Calculated properties

With r2SCAN meta-GGA, we obtain for cubic Laves phase Pt$_2$Gd a shear modulus of 78 GPa and a Young's modulus of 203 GPa.